Relaxed structures from a DFT study of the aqueous cleavage of the Si-Ge bond of Si(OH)2-Ge on an edge of a ten-atom cage cut from silicon and capped with H, as on a (100) face, with Si elsewhere (a cluster model of SiGe) by HF; 3 further explicit waters

They can include metastable forms and fragments. Learned potentials proposed many of the starting structures.

The reactants' complex (1 F, 1 Ge, 23 H, 5 O and 9 Si atoms, singlet), relaxed in B3LYP-D4 in a continuum of water:
39
pbc="F F F"
O 1.026 -1.73 1.562
Si 0.794 -0.428 0.567
O 1.79 0.837 0.991
Si -1.448 0.294 0.623
Si -2.829 -1.472 -0.071
Si -2.266 -2.141 -2.25
Si -2.5 -0.303 -3.695
Si -1.097 1.459 -3.028
Si -1.668 2.111 -0.844
Si 1.133 0.731 -3.105
Ge 1.414 -1.133 -1.629
Si -0.046 -2.902 -2.313
F 0.346 -1.25 4.12
O 1.708 0.663 4.479
O 0.783 2.634 2.788
O 3.819 0.271 2.833
H 0.753 -1.636 2.505
H 1.419 1.537 1.585
H -1.819 0.715 2.007
H -4.256 -1.044 -0.044
H -2.683 -2.621 0.866
H -3.188 -3.231 -2.685
H -2.164 -0.711 -5.088
H -3.918 0.157 -3.687
H -1.283 2.615 -3.954
H -0.78 3.222 -0.399
H -3.068 2.62 -0.835
H 1.48 0.34 -4.499
H 2.046 1.837 -2.702
H 2.885 -1.614 -1.653
H 0.293 -3.344 -3.694
H 0.117 -4.073 -1.407
H 0.943 -0.387 4.298
H 2.552 0.48 3.981
H 1.305 1.419 3.986
H -0.166 2.83 2.73
H 1.222 3.499 2.833
H 3.232 0.4 2.054
H 4.118 -0.65 2.773

The products' complex (1 F, 1 Ge, 23 H, 5 O and 9 Si atoms, singlet), relaxed in B3LYP-D4 in a continuum of water:
39
pbc="F F F"
O -1.615 -0.815 0.182
Si -0.596 -2.016 0.542
O -0.042 -2.721 -0.828
Si 1.05 -1.238 1.994
Si 0.044 0.302 3.452
Si -0.444 2.377 2.465
Si 1.463 3.199 1.371
Si 2.142 1.693 -0.296
Si 2.805 -0.295 0.758
Si 0.438 1.322 -1.884
Ge -1.58 2.476 -1.317
Si -2.269 2.393 0.976
F -1.437 -3.172 1.336
O 2.185 -4.148 -0.617
O -3.137 -0.949 -1.982
O -1.285 -2.487 -3.277
H -2.209 -0.836 -0.625
H -2.736 2.027 -2.243
H 1.563 -2.4 2.775
H -1.199 -0.3 4.011
H 0.97 0.557 4.591
H -0.778 3.304 3.587
H 1.16 4.527 0.768
H 2.571 3.385 2.349
H 3.329 2.258 -1.003
H 3.28 -1.287 -0.248
H 3.94 -0.002 1.677
H 0.914 1.863 -3.189
H 0.207 -0.13 -2.069
H -1.325 3.97 -1.64
H -3.005 3.664 1.237
H -3.218 1.283 1.238
H 0.783 -3.284 -0.79
H 2.948 -3.566 -0.769
H 2.286 -4.864 -1.264
H -2.524 -1.458 -2.571
H -3.201 -0.067 -2.38
H -0.718 -1.97 -3.869
H -0.759 -2.593 -2.449

An intermediate (1 F, 1 Ge, 23 H, 5 O and 9 Si atoms, singlet), relaxed in B3LYP-D4 in a continuum of water:
39
pbc="F F F"
O 1.544 -1.56 -0.765
Si 0.305 -1.154 0.343
O -0.948 -2.292 0.468
Si 0.486 0.73 1.761
Si -1.596 1.595 2.431
Si -2.746 2.674 0.697
Si -1.398 4.412 -0.123
Si 0.619 3.55 -0.958
Si 1.746 2.461 0.786
Si 0.161 1.951 -2.606
Ge -0.979 0.117 -1.548
Si -3.104 1.088 -0.987
F 1.171 -2.08 1.537
O 3.156 -3.933 1.593
O -0.138 -4.861 -0.204
O 2.215 -4.07 -0.789
H 1.45 -1.201 -1.66
H -1.734 -2.113 -0.068
H 1.2 0.39 3.033
H -2.441 0.496 2.983
H -1.358 2.558 3.546
H -4.024 3.242 1.223
H -2.119 5.143 -1.205
H -1.121 5.396 0.963
H 1.463 4.67 -1.474
H 2.084 3.448 1.852
H 3.038 1.912 0.28
H -0.619 2.579 -3.713
H 1.455 1.503 -3.201
H -1.327 -0.829 -2.753
H -3.787 1.731 -2.149
H -4.044 0.052 -0.465
H 2.541 -3.188 1.77
H 4.048 -3.562 1.68
H -0.523 -3.988 0.058
H 1.285 -4.49 -0.618
H -0.679 -5.173 -0.946
H 2.706 -4.128 0.109
H 2.013 -3.075 -0.878

An intermediate (1 F, 1 Ge, 23 H, 5 O and 9 Si atoms, singlet), relaxed in B3LYP-D4 in a continuum of water:
39
pbc="F F F"
O 2.437 -2.071 -2.454
Si 2.071 -1.692 -0.909
O 2.408 -0.09 -0.703
Si -0.106 -2.28 -0.305
Si -0.31 -2.955 1.943
Si -1.275 -1.399 3.41
Si -3.151 -0.482 2.343
Si -2.425 0.854 0.557
Si -1.538 -0.575 -1.083
Si -0.856 2.405 1.361
Ge 1.203 1.295 1.984
Si 0.28 0.267 3.974
F 3.153 -2.541 -0.048
O 0.153 3.175 -2.412
O 2.039 1.5 -2.751
O 1.255 -0.422 -4.329
H 2.01 -1.561 -3.183
H 2.09 0.342 0.158
H -0.388 -3.491 -1.134
H -1.154 -4.186 1.921
H 1.038 -3.369 2.427
H -1.728 -2.176 4.606
H -4.064 -1.562 1.866
H -3.926 0.35 3.308
H -3.611 1.52 -0.067
H -0.804 0.195 -2.126
H -2.674 -1.252 -1.772
H -0.641 3.382 0.24
H -1.583 3.217 2.39
H 1.862 2.542 2.722
H 1.329 -0.425 4.788
H -0.414 1.173 4.946
H 1.571 -0.444 -5.247
H -0.171 3.212 -1.493
H 1.28 2.18 -2.579
H 2.197 0.957 -1.911
H 0.441 4.081 -2.613
H 0.288 -0.509 -4.379
H 1.716 0.837 -3.445

An intermediate (1 F, 1 Ge, 23 H, 5 O and 9 Si atoms, singlet), relaxed in B3LYP-D4 in a continuum of water:
39
pbc="F F F"
O 1.921 -0.177 0.102
Si 0.428 -1.285 -0.649
O 1.664 -2.256 -1.279
Si -0.378 0.639 -1.745
Si 0.022 2.568 -0.47
Si -0.876 2.326 1.688
Si -3.196 2.027 1.473
Si -3.658 0.099 0.211
Si -2.706 0.387 -1.92
Si -2.796 -1.754 1.369
Ge -0.423 -1.513 1.588
Si -0.013 0.479 2.85
F -0.791 -2.316 -1.32
O 3.533 0.967 -1.644
O 3.441 -1.486 1.85
O 3.3 -1.203 -3.252
H 2.505 -0.666 0.749
H 1.317 -3.062 -1.694
H 0.215 0.799 -3.107
H 1.475 2.886 -0.395
H -0.649 3.74 -1.105
H -0.621 3.575 2.467
H -3.817 1.909 2.823
H -3.796 3.219 0.808
H -5.138 -0.039 0.069
H -3.317 1.608 -2.522
H -3.058 -0.759 -2.803
H -3.143 -3.017 0.661
H -3.455 -1.805 2.707
H 0.158 -2.74 2.336
H -0.7 0.407 4.172
H 1.44 0.657 3.121
H 2.752 -1.085 -4.043
H 2.536 0.28 -0.551
H 3.135 1.763 -2.028
H 3.068 -1.379 2.74
H 3.418 -2.443 1.687
H 3.497 0.279 -2.356
H 2.705 -1.627 -2.589
